Calculated properties

| Formula | System | Theory | Remark | Highest harmonic LVM wavenumber of the defect in a rigid host [cm⁻¹] | Atoms-in-molecules (AIM) charge on that fluorine atom [e] |
|---|---|---|---|---|---|
| low-density amorphous InGaZnO4 (4.75 g/cm³) with one O atom replaced by F | charge -1, as a fluoride ion, with two electrons trapped near it, with F bonded to Ga at 1.84 Å, In at 2.28 Å, In at 2.56 Å | r2SCAN meta-GGA | a learned potential made the glass | 477 | -0.79 |